## Cu3HfTe4 [P-43m]
the RPA on formation and cohesion (on r2SCAN's orbitals) results
ACFDT-RPA formation energy: -0.39 eV atom⁻¹
E_coh (RPA): 3.51 eV atom⁻¹

## Ho2Rh5B4 [Fmmm]
the RPA on formation and cohesion (on r2SCAN's orbitals) results
ACFDT-RPA formation energy: -0.72 eV atom⁻¹

## V3Cr2B6 [Cmmm, #65]
the RPA on formation and cohesion (on r2SCAN's orbitals) results
ACFDT-RPA formation energy: -0.68 eV atom⁻¹

## HfTiGe4 [Amm2]
the RPA on formation and cohesion (on r2SCAN's orbitals) results
remark: from hcp Ti
ACFDT-RPA formation energy: -0.41 eV atom⁻¹

## Th2NiC2 [I4/mmm, #139]
the RPA on formation and cohesion (on r2SCAN's orbitals) results
ACFDT-RPA formation energy: -0.43 eV atom⁻¹

## B2 FeCo [Pm-3m]
the RPA on formation and cohesion (on r2SCAN's orbitals) results
remark: from ferromagnetic hcp Co
ACFDT-RPA formation energy: -0.11 eV atom⁻¹

## silver subfluoride (Ag2F)
the RPA on formation and cohesion (on r2SCAN's orbitals) results
ACFDT-RPA formation energy: -0.71 eV atom⁻¹
E_coh (RPA): 2.78 eV atom⁻¹
observed: formation enthalpy = -212 kJ/mol

## PtGaGe [F-43m]
the RPA on formation and cohesion (on r2SCAN's orbitals) results
ACFDT-RPA formation energy: -0.44 eV atom⁻¹
E_coh (RPA): 4.50 eV atom⁻¹